{"formula": "ordered MgTe0.5Se0.5", "sg": "P3m1", "case": "Al atom occupying a Mg lattice site, Wyckoff position 1b at (1/3, 2/3, 0.46)", "xc": "r2SCAN+rVV10 with HSE06 band edges", "donor level (+/0) above Ev [eV]": 2.60, "donor level (+/0) below Ec [eV]": 0.06}
{"formula": "cubic Br6K2Pt", "case": "(1 1 1) surface plane, outermost layer KBr3, subsurface Pt, from the bulk band edges", "xc": "HSE06", "valence band maximum below the vacuum level [eV]": 6.92}
{"formula": "B2MoO9Pr2", "sg": "P-1", "case": "O vacancy defect, Wyckoff site 2i, x = 0.36, y = 0.06, z = 0.38", "xc": "HSE06", "remark": "further charges may be stable; 4f levels left out", "double donor level (2+/+) above Ev [eV]": 2.10, "double donor level (2+/+) below Ec [eV]": 2.64, "donor level (+/0) above Ev [eV]": 3.33, "donor level (+/0) below Ec [eV]": 1.40}
{"formula": "Ba2TiOF6", "sg": "Cc", "case": "interstitial H", "xc": "r2SCAN with HSE06 band edges", "remark": "further charges may be stable", "donor level (+/0) above Ev [eV]": 4.00, "donor level (+/0) below Ec [eV]": 1.86}
{"formula": "CaO6RhSr3", "sg": "R-3c", "case": "(10-11) surface plane, outermost layer O, subsurface SrCa, from the bulk band edges", "xc": "r²SCAN", "CBM depth below vacuum [eV]": 2.87}
{"formula": "BiGaPt2Zr2", "sg": "I-42d", "case": "(1 0 1) surface plane, outermost layer ZrBi, subsurface Pt, from the bulk band edges", "xc": "HSE06", "valence band maximum below the vacuum level [eV]": 4.34}
{"formula": "CrVO4-type O4PTi", "case": "O and P on each other's sites, charge: 0", "xc": "r2SCAN+U", "remark": "ends as another defect, in which an exchanged atom lies far from the site that it was given", "formation energy of a pair of neighbouring anti-site defects [eV]": 11.10}
{"formula": "C8H8BF2LiN2O4", "sg": "P2_1/m", "case": "(0 1 0) surface plane, outermost layer N (out of ON), subsurface C, 2 H, C, C, 2 H, 2 H, C, C, 2 H, C, ON, O, C, LiBF2, C, O, ON, C, 2 H, C, C, 2 H, 2 H, C, C, 2 H, C, ON and O, from the bulk band edges", "xc": "HSE06", "CBM depth below vacuum [eV]": 3.04}
{"formula": "CrSbSe3", "sg": "Pnma", "case": "(1 0 1) surface plane, outermost layer Sb, subsurface a half layer of Se and Se", "xc": "r2SCAN+rVV10", "μ_loc (topmost Cr atoms) [μ_B]": 2.94}
{"formula": "GeO4Th", "sg": "I4_1/amd", "case": "(1 1 0) surface plane, outermost layer 2 O, subsurface ThGe, from the bulk band edges", "xc": "r²SCAN", "valence band maximum below the vacuum level [eV]": 7.78}
{"formula": "double perovskite O6SbSr2Y", "case": "Mn atom occupying a Sb lattice site", "xc": "HSE06", "triple acceptor level (2−/3−) above Ev [eV]": 4.55, "triple acceptor level (2−/3−) below Ec [eV]": 1.22}
{"formula": "BaSrZn2O2Se2", "sg": "P3m1", "case": "O vacancy, site 1c at 2/3 1/3 0.45", "xc": "r2SCAN with HSE06 band edges", "remark": "further charges may be stable", "luminescence band width at room temperature for capture of an electron by the defect with charge +2 [eV]": 0.52}
{"formula": "CdGe2Nd2", "sg": "P4/mbm", "case": "(1 0 0) surface plane, outermost layer a half layer of Cd, subsurface Ge", "xc": "r²SCAN", "Cd surface-atom displacement along the outward normal, referenced to the slab center [angstrom]": -0.16}
{"formula": "CoTiWO6", "sg": "P-31c", "case": "(2-1-14) surface, ending in half a plane of O over O, half a plane of O and CoTiW", "xc": "r2SCAN+U", "surface energy γ [J m⁻²]": 0.77}
{"formula": "corundum (Al2O3)", "case": "Al vacancy defect neighboring a Mg atom occupying an Al lattice site", "xc": "HSE06", "remark": "Mg_Al–v_Al(+2) can rearrange into a lower defect; the host may rearrange around Mg_Al–v_Al(+2); Mg_Al–v_Al can rearrange into a lower defect; v_Al(+2) can rearrange into a lower defect; the host may rearrange around v_Al(+2); v_Al can rearrange into a lower defect", "binding energy ((Mg_{Al}-v_{Al})[2+] from Mg_{Al}[0] + v_{Al}[2+], positive if bound) [eV]": 0.85}
{"formula": "Cs2Te2", "sg": "Pbam", "case": "O atom occupying a Te lattice site", "xc": "r2SCAN+rVV10 with HSE06 band edges", "remark": "further charges may be stable", "number of unpaired electrons in the +1 charge state": 1, "number of unpaired electrons in the 0 charge state": 0.00}